{"compound": "In3Al3As5Sb", "space_group": "No. 156", "system": "neutral As vacancy (VAs) (site 3 of 5), 36-atom cell", "method": "r²SCAN", "average displacement of first-nearest-neighbor atoms away from the defect site [Å]": -0.302, "maximum change in position of a host atom [Å]": 0.399}
{"compound": "LaAl3Si", "space_group": "No. 107", "system": "neutral La vacancy (VLa), 25-atom cell", "method": "r²SCAN", "average displacement of first-nearest-neighbor atoms away from the defect site [Å]": -0.016, "maximum change in position of a host atom [Å]": 0.099}
{"compound": "Mg2Cd4ZnSe7", "space_group": "No. 160", "system": "neutral Mg vacancy (VMg) (site 2 of 2), 42-atom cell", "method": "r²SCAN", "average displacement of first-nearest-neighbor atoms away from the defect site [Å]": -0.067, "maximum change in position of a host atom [Å]": 0.257}
{"compound": "α-niobium dioxide", "system": "neutral Nb vacancy (VNb) (site 2 of 2), 48-atom cell", "method": "r²SCAN", "average displacement of first-nearest-neighbor atoms away from the defect site [Å]": 0.147, "maximum change in position of a host atom [Å]": 0.417}
{"compound": "Sn2Si6C5Ge3", "space_group": "No. 6", "system": "neutral Ge on the Sn site (GeSn) (next to 3 C and 1 Ge), 32-atom cell", "method": "r²SCAN", "average displacement of first-nearest-neighbor atoms away from the defect site [Å]": -0.093, "maximum change in position of a host atom [Å]": 0.182}
{"compound": "Al4NP2As", "space_group": "Cm", "system": "neutral N-on-As antisite, 32-atom cell", "method": "PBEsol", "average displacement of first-nearest-neighbor atoms away from the defect site [Å]": -0.401, "maximum change in position of a host atom [Å]": 0.421}
{"compound": "ZrPtCuAl", "space_group": "No. 216", "system": "neutral Cu vacancy (VCu), 32-atom cell", "method": "r²SCAN", "average displacement of first-nearest-neighbor atoms away from the defect site [Å]": -0.036, "maximum change in position of a host atom [Å]": 0.107}
{"compound": "Rb2Se5", "space_group": "No. 12", "system": "neutral Se vacancy (VSe) (4-fold site), 28-atom cell", "method": "r²SCAN", "average displacement of first-nearest-neighbor atoms away from the defect site [Å]": 0.226, "maximum change in position of a host atom [Å]": 1.383}
{"compound": "Pd7Au2", "space_group": "No. 162", "system": "neutral Pd on the Au site (PdAu), 27-atom cell", "method": "r²SCAN", "average displacement of first-nearest-neighbor atoms away from the defect site [Å]": -0.013, "maximum change in position of a host atom [Å]": 0.021}
{"compound": "Ni2AgAl3", "space_group": "No. 123", "system": "neutral Al vacancy (VAl) (8-fold site), 24-atom cell", "method": "r²SCAN", "average displacement of first-nearest-neighbor atoms away from the defect site [Å]": -0.001, "maximum change in position of a host atom [Å]": 0.081}
{"compound": "Mn2AgAl3", "space_group": "No. 123", "system": "neutral Al vacancy (VAl) (next to 4 Al and 8 Mn), 24-atom cell", "method": "r²SCAN", "average displacement of first-nearest-neighbor atoms away from the defect site [Å]": -0.026, "maximum change in position of a host atom [Å]": 0.045}
{"compound": "Au3Ag", "space_group": "No. 65", "system": "neutral Au vacancy (VAu) (next to 4 Ag and 8 Au), 32-atom cell", "method": "r²SCAN", "average displacement of first-nearest-neighbor atoms away from the defect site [Å]": -0.049, "maximum change in position of a host atom [Å]": 0.059}
{"compound": "ordered Mg0.1Cd0.1Zn0.8Te", "space_group": "No. 1", "system": "neutral Te vacancy (VTe) (site 9 of 10), 40-atom cell", "method": "r²SCAN", "average displacement of first-nearest-neighbor atoms away from the defect site [Å]": -0.066, "maximum change in position of a host atom [Å]": 1.105}
{"compound": "AcScO3", "space_group": "No. 167", "system": "neutral O vacancy (VO), 40-atom cell", "method": "r²SCAN", "average displacement of first-nearest-neighbor atoms away from the defect site [Å]": -0.004, "maximum change in position of a host atom [Å]": 0.270}
{"compound": "CoPtNi2", "space_group": "P4/mmm", "system": "neutral Ni vacancy, 32-atom cell", "method": "r²SCAN", "average displacement of first-nearest-neighbor atoms away from the defect site [Å]": -0.025, "maximum change in position of a host atom [Å]": 0.062}
{"compound": "Mg2Cd4SeTe5", "space_group": "No. 25", "system": "neutral Te vacancy (VTe) (site 2 of 5), 24-atom cell", "method": "r²SCAN", "average displacement of first-nearest-neighbor atoms away from the defect site [Å]": -0.248, "maximum change in position of a host atom [Å]": 1.249}